hydroxylated α-Al₂O₃(0001) surface bearing 15.3 bridging OH per nm², reaction O-H* + Ge2H6 → O-GeH3* + GeH4 (first ligand exchange; GeH3 = germyl), 1.37 nm² cell | RPBE//r²SCAN+rVV10 (remark: r2SCAN+rVV10 missed its lab check on barriers) | activation barrier (from the adsorbed state): 2.30 eV | transition-state energy (relative to the separated reactants): 2.52 eV | reverse barrier (from the adsorbed products): 1.63 eV | overall barrier (largest rise from any state to a later one, desorption included): 2.52 eV
amorphous Al₂O₃ film on amorphous InGaZnO₄, Al atom (bonded to 4 O at 1.76 to 1.83 Å; 2.7 Å from the defect's centre; 1.7 Å into the amorphous Al2O3 from the interface) at an O vacancy with added N (charge +4; spin moment 1 μB; 0.4 Å into the amorphous Al2O3 from the interface) in a stack | HSE (remark: one small model of the interface; includes a wider rearrangement of the stack; an unsure alignment; atoms move off their sites; the passivant doesn't stay bonded at the defect) | intrinsic-atomic-orbital (IAO) charge of Al (ground state): 1.39 e